α-AlF₃(011̄2) at the pentacoordinated surface site, reaction Al* + 3 F* + 3 HI(g) → Al vacancy + AlI3(g) + 3 HF(g) at a top Al atom (originally bonded to 5 F), 1.92 nm² cell
functional: rev-vdW-DF2//r²SCAN+rVV10
remark: r2SCAN+rVV10 missed its lab check on which materials etch
net reaction energy per atom removed: 5.77 eV

HfF₄ (100) surface, reaction Hf* + 4 F* + 4 HCOOH(g) → Hf vacancy + Hf(HCOO)4(g) + 4 HF(g) at a top Hf atom (originally bonded to 6 F), 1.52 nm² cell
functional: RPBE//r²SCAN+rVV10
remark: r2SCAN+rVV10 missed its lab check on which materials etch
net reaction energy per atom removed: 2.51 eV